HSE06 with spin–orbit coupling run on SrZrWO6 in P-31c, holes finished: thermopower at 300 K for a doping level of 1e+18 cm⁻³ = 716 μV/K, thermopower at 300 K for a doping level of 1e+19 cm⁻³ = 518 μV/K, thermopower at 300 K for a doping level of 1e+20 cm⁻³ = 320 μV/K, thermopower at 300 K for a doping level of 1e+21 cm⁻³ = 132 μV/K
DFT-r2SCAN run on yttrium silver bismuth oxide Y2AgBiO6 in R3 finished: position of the strongest infrared absorption band = 307 1/cm, maximum IR mode intensity = 1590 km/mol, IR intensity summed over all modes = 7341 km/mol, highest infrared-active longitudinal optical mode frequency = 595 1/cm